Calculated properties

| Compound | Case | Functional | Remark | Core-level Pt 4f7/2 binding-energy shift (relative to Pt bonded to 8 C in gaseous Pt(MeCp)Me3, after adding the adsorbate-free surface's work function) [eV] | Initial-state part of the Pt 4f7/2 shift (relative to Pt bonded to 8 C in gaseous Pt(MeCp)Me3, after adding the adsorbate-free surface's work function) [eV] | Final-state (screening) part of the Pt 4f7/2 shift (relative to Pt bonded to 8 C in gaseous Pt(MeCp)Me3, after adding the adsorbate-free surface's work function) [eV] |
|---|---|---|---|---|---|---|
| Ru(0001) with one hcp-bound O atom per four top-layer Ru atoms (2×2 periodicity) | Pt atom (bonded to 5 C, and to O of the surface) of intact adsorbed Pt(MeCp)Me3, coverage 0.99 per nm² | r2SCAN ΔSCF on r2SCAN+rVV10 geometries | not checked against measurements; partly dissociated, with a bond stretched by over 18%; less sure for a transition metal in a compound | -0.69 | 1.70 | -2.39 |